{"formula": "amorphous SiO2 with 4.1 OH/nm²", "case": "H2 adsorbed on a full inhibitor layer of 2,2,6,6-tetramethyl-3,5-heptanedione (enol) (bound by Hthd + OH* → C11H19O2* + H2O; 1.4 per nm²), cell footprint 1.45 nm²", "xc": "r2SCAN+rVV10", "remark": "one patch of a glass that a learned potential made; the reference surface relaxed to a lower form; the slab has a lower form", "nearest molecule-to-surface H-H distance [Å]": 2.37, "net charge of the adsorbed molecule by Bader charge analysis [e]": 0.00}